Computed values

Within r²SCAN+rVV10, the reaction Ru(dmpd)* + H2 → RuH* + Hdmpd on amorphous SiO2 with 4.1 OH per nm², carrying the product of O-H* + Ru(dmpd)2 → O-Ru(dmpd)* + Hdmpd (1.45 nm² supercell) (remark: one patch of a glass that a learned potential made; the precursor's own reaction is doubtful; the slab has a lower form) is found to have a Ru–H bond length of the newly formed bond in the product of 1.56 angstrom.